*MoO2Cl2 → *MoOCl2 + *O on Mo(321) predosed with aluminum to 5.4 atoms nm⁻², 1.11 nm² cell
functional: harmonic transition-state theory on r2SCAN+rVV10//rev-vdW-DF2
remark: the same calculation in rev-vdW-DF2 missed its lab check on clean surfaces' barriers; may be too fast, as any rise to the separated fragments isn't counted
log10 of the reactive sticking coefficient at 300 °C: 0.0

Σ5 (210)[001] symmetric tilt GB in CsCl-type NiAl with Mn on Al sites, 1.36 solute atoms per nm²
functional: PBEsol + Landauer transport
remark: the same calculation in r2SCAN missed its lab check on pure metals' clean boundaries; what a magnetic solute adds depends strongly on the functional; may not be converged
AR_↑: 1.65 fΩ m²
spin-down areal resistance: 1.69 fΩ m²

amorphous Al2O3 film on amorphous InGa3Zn2O8, Al atom (bonded to 4 O at 1.74 to 1.83 Å; 2.7 Å from the defect's centre; 2.7 Å into the amorphous Al2O3 from the interface) at an O vacancy with added 2 H (charge +4; 0.4 Å into the amorphous Al2O3 from the interface) in a stack
functional: HSE06 ΔSCF
remark: atoms' shifts narrowly missed their lab check; one small model of the interface; includes a wider rearrangement of the stack; an unsure alignment; the passivant doesn't stay bonded at the defect; the frozen core made Al's shifts 12% off in test molecules
Al 2p core-level shift (CLS) referenced to the same atom in the defect-free cell: 1.66 eV

amorphous In-Zn oxide (In:Zn = 5:1), O atom (bonded to 4 In; 3.08 Å from the defect) at interstitial H (charge +1; as a hydroxyl; nearest metals In at 2.5 Å, In at 2.6 Å, In at 2.7 Å, In at 2.8 Å and Zn at 2.9 Å)
functional: LAK on r2SCAN geometries
remark: such values missed their lab check; a learned potential made the glass
nuclear quadrupole coupling constant C_Q of ¹⁷O: -1.37 MHz